| compound | space group | theory | density [g/cm³] | energy above competing phases [meV/atom] | cohesive energy [eV/atom] | states at Fermi level [per eV per atom] |
|---|---|---|---|---|---|---|
| molybdenum technetium phosphide MoTcP2 | P6_3/mmc, hexagonal | r2SCAN | 7.47 | 55 | 5.28 | 0.49 |